Simulation summary

At the r2SCAN+rVV10 level, monoclinic Hg2Ge2As3P (C2, no. 5) shows an energy of the cheapest swap of two unlike atoms of 1.04 eV.
At the r2SCAN+rVV10 level, interstitial Sb in Zn4Te3Se (P-43m) shows a binding energy of one added Sb atom of -3.40 eV, a volume that one added Sb atom takes up of 39.5 Å³ and a change of the cell's net moment with one Sb atom added of 1 μB.
At the r2SCAN level, the (211) orthorhombic Ta2NbRu3 surface (Pmma, no. 51) shows a work function of 4.35 eV.
According to r2SCAN, against HSE06's band edges, Ag_i in wolframite-type GaTaO4 (P2/c, no. 13) has a defect's donor level, below the conduction-band bottom of 0.86 eV and a defect's deepest level, from the nearer band edge of 2.28 eV.
At the r2SCAN level, the (114) tetragonal Be2SnGeP4 surface (I-4, no. 82) (remark: may be polar) shows a surface energy of 1.15 J/m2.
At the G₀W₀@r2SCAN level, BeSiAsP (Cc) (start: r²SCAN) shows a least direct gap by G0W0 from r2SCAN of 1.98 eV and an excess of the least direct gap over the band gap by G0W0 from r2SCAN of 0.00 eV.
At the learned potential, on a structure that it relaxed and DFT didn't level, the (10-11) hexagonal CaAgP surface (P-62m, no. 189) shows an adsorption energy of CO by a learned potential, on a structure that it relaxed and DFT didn't of -0.52 eV.
At the r2SCAN level, a dilute In solute in MnFe2Ge3 (Cmmm) shows a heat of solution of In of 0.20 eV, a heat of solution of In at saturation of 0.20 eV and a change of volume by one atom of In of 6.9 Å³.
According to r2SCAN, orthorhombic LiBa3Ru2O9 (Cmcm, no. 63) has a density of 6.19 g/cm³, an energy above competing phases of -53 meV/atom and a cohesive energy of 5.21 eV/atom.
According to r2SCAN, orthorhombic GdMnAl4 (Pmma, no. 51) has a density of 4.96 g/cm³, an energy above competing phases of 57 meV/atom, a cohesive energy of 3.96 eV/atom and a states at Fermi level of 0.34 per eV per atom.
At the B3LYP level, Pb7CrZr8O24 (P1) (remark: the magnetic order is undecided) shows a net magnetic moment of 0.10 μB/atom.
According to r2SCAN+rVV10, ScSe2S (P21/m) has a density of 4.40 g/cm³, an energy above competing phases of 155 meV/atom, a cohesive energy of 4.35 eV/atom and a states at Fermi level of 0.42 per eV per atom.
At the r2SCAN level, tetragonal Mg2Ir5BeB2 (P4/mbm, no. 127) shows a bulk modulus of 239 GPa.
At the r2SCAN+rVV10 level, half-Heusler TiPdSn (F-43m) shows a net magnetic moment of 0.00 μB/atom.
At the r2SCAN+rVV10 level, monoclinic Na15Ba12AgAs16 (Cm, no. 8) shows a volume of 27.3 Å³/atom.
According to HSE06, triclinic Zn7IrO4(O2)6 (P1, no. 1) has a calculated band gap of 1.46 eV.